Calculated properties

formula	symmetry	case	lab value	functional	theoretical minimum direct band gap [eV]
orthorhombic Al1 B6 N7	Fmm2	-	-	GFN1-xTB (tight binding)	3.519
zinc-blende InP	F-43m	-	band gap = 1.3 eV (p-type)	GW (G₀W₀@PBE)	1.033
tetragonal Br1 Cl1 F2 Pb2	P4mm	-	-	GGA-PBE	3.020
Mg2Pb	Fm-3m	at 2 GPa	-	mBJ	0.831